{"compound": "the gas-phase dissociative ionization e⁻ + (CH2SiH3)2 → SiH3CH2CH2SiH2 + H⁺ + 2 e⁻", "system": "parent molecule: 1,4-disilabutane", "method": "B2GP-PLYP-D3(BJ)//ωB97X-D3(BJ)", "remark": "not checked against measurements", "thermochemical threshold energy at 0 K [eV]": 17.41}